We ran HSE06-D3(BJ)//r2SCAN+rVV10 on the reaction O-H* + MoO2Cl2 → O-MoO2Cl* + HCl on amorphous Ta<sub>2</sub>O<sub>5</sub> with 4.7×10¹⁴ OH/cm² (surface cell area 1.27 nm²) (remark: r2SCAN+rVV10 missed its lab check on barriers; a higher saddle may lie on the way; a lower path may exist; a proton moves first, over the path's highest saddle; one patch of a glass that a learned potential made; the slab has a lower form) and found that its transition-state energy of a proton's move on adsorption (relative to the separated reactants) is -1.09 eV.